Computed values

r2SCAN gives Au$_{4}$Sc$_{5}$Zn in P4/mmm, tetragonal an absorption of a small sphere in water (400 to 700 nm) of 24 μm²/μm³ and an absorption of a small sphere in water (700 to 1350 nm) of 9.3 μm²/μm³.
r2SCAN predicts that CoGeHo in Pnma, orthorhombic has a mean Bader charge (Ho) of 1.50 e, a mean Bader charge (Co) of -0.50 e and a mean Bader charge (Ge) of -0.99 e.
r2SCAN predicts that AgLa$_{2}$Pd$_{3}$Si$_{4}$ in P-4m2, tetragonal (remark: metallic, and in good metals electrons carry most of the heat) has a bulk over shear modulus of 2.14, a longitudinal sound speed of 5.23 km/s, a transverse sound speed of 2.81 km/s, a mean sound speed of 3.13 km/s, a Debye temperature of 352 K and a minimum lattice thermal conductivity of 0.86 W/(m K).
r2SCAN gives Al$_{2}$BaSn$_{2}$ in P4/nmm, tetragonal a volume of 28 Å³/atom.
r2SCAN predicts that Bi$_{2}$Ge$_{2}$Zr$_{5}$ in Cmce, orthorhombic has an electrons per atom (filled shells, Zr 4d) of 3.2, a band centre from the Fermi level (filled shells, Zr 4d) of -2.08 eV, an electrons per atom (filled shells, Ge 4s) of 1.3, a band centre from the Fermi level (filled shells, Ge 4s) of -9.28 eV, an electrons per atom (filled shells, Ge 4p) of 3.0 and a band centre from the Fermi level (filled shells, Ge 4p) of -3.25 eV.
r2SCAN gives AlGa$_{2}$Mn$_{3}$ in Cmmm, orthorhombic a shear modulus of 71.4 GPa, a Young's modulus of 173 GPa, a Poisson ratio of 0.21, a density of 6.54 g/cm³, a hydrostatic bulk modulus of 100 GPa and a universal anisotropy index of 0.64.
r2SCAN+rVV10 gives CsMgPuTe3 in Cmcm a mean Bader charge (Cs) of 0.79 e, a mean Bader charge (Mg) of 1.59 e, a mean Bader charge (Pu) of 1.60 e and a mean Bader charge (Te) of -1.33 e.
r2SCAN predicts that CuMo$_{2}$Ni$_{6}$ in P4$_{2}$/mnm, tetragonal has an absorption of a small sphere in water (400 to 700 nm) of 6.9 μm²/μm³ and an absorption of a small sphere in water (700 to 1350 nm) of 2.6 μm²/μm³.
r2SCAN predicts that CoCuFe$_{2}$N in P4/mmm, tetragonal has an interband ε2 (0.5 eV) of 35, an interband ε2 (0.75 eV) of 28, an interband ε2 (1 eV) of 26, an interband ε2 (1.25 eV) of 23, an interband ε2 (1.5 eV) of 16 and an interband ε2 (2 eV) of 16.
r2SCAN predicts that Ca5Pd2In in I4/mcm has a bulk modulus of 38 GPa.
r2SCAN predicts that AlCoFeNi in F-43m, cubic has a site moments (Fe) of 3.13 μB, a site moments (Co) of 1.72 μB, a site moments (Ni) of 0.71 μB and a site moments (Al) of -0.03 μB.
r2SCAN+rVV10 gives Ni$_{2}$Se$_{2}$TaTe in P2$_{1}$/m, monoclinic an elastic constant (C46) of 18.6 GPa.
r2SCAN predicts that CuFeRh$_{4}$Se$_{8}$ in F-43m, cubic has a formation energy of -0.5 eV/atom.
r2SCAN+rVV10 shifted to the HSE06 gap gives H$_{6}$Na$_{2}$O$_{6}$Pt in P-3, trigonal a refractive index at 589 nm (across c) of 1.78 and a refractive index at 589 nm (along c) of 1.82.
r2SCAN gives AcO$_{6}$Sr$_{2}$Ta in P2$_{1}$/c, monoclinic a theoretical band gap of 4.3 eV.
r2SCAN gives Cu$_{6}$TiZn in C2/m, monoclinic a volume of 12 Å³/atom.
r2SCAN+U gives suzukiite (BaO$_{7}$Si$_{2}$V) a net magnetic moment of 0.0 μB/atom.
r2SCAN predicts that InTi$_{2}$V$_{2}$ in I4/mmm, tetragonal has a mean interband ε2 from 800 to 2500 nm of 30.
r2SCAN gives Mn4Co11Ge5 in R-3m a magnetisation of 1.31 T and a spin polarisation at Fermi level of 26 %.
r2SCAN gives Si$_{2}$SrZn$_{4}$ in Cmmm, orthorhombic an interband ε2 (0.5 eV) of 16, an interband ε2 (0.75 eV) of 18, an interband ε2 (1 eV) of 18, an interband ε2 (1.25 eV) of 19, an interband ε2 (1.5 eV) of 21 and an interband ε2 (2 eV) of 29.
r2SCAN predicts that CHf$_{2}$ in R-3m, rhombohedral has an absorption of a small sphere in water (400 to 700 nm) of 20 μm²/μm³ and an absorption of a small sphere in water (700 to 1350 nm) of 6.9 μm²/μm³.
r2SCAN predicts that GaLa$_{5}$ in C2/m, monoclinic has an elastic constant (C11) of 39.9 GPa, an elastic constant (C12) of 15.8 GPa, an elastic constant (C13) of 20.1 GPa, an elastic constant (C22) of 53.2 GPa, an elastic constant (C23) of 22.2 GPa and an elastic constant (C33) of 43.5 GPa.
r2SCAN+U predicts that Sr3Fe2PdO9 in P-3m1 has an electrons per atom (filled shells, Fe 3d) of 5.6, a band centre from the Fermi level (filled shells, Fe 3d) of -5.87 eV, an electrons per atom (filled shells, Pd 4d) of 7.8, a band centre from the Fermi level (filled shells, Pd 4d) of -4.02 eV, an electrons per atom (filled shells, O 2p) of 5.1 and a band centre from the Fermi level (filled shells, O 2p) of -2.46 eV.
r2SCAN+rVV10 predicts that Ce$_{3}$InS$_{8}$Tl$_{4}$ in R-3m, rhombohedral has a nearest neighbours (In–S) of 2.72 Å, a nearest neighbours (Ce–S) of 2.83 Å and a nearest neighbours (Tl–S) of 3.20 Å.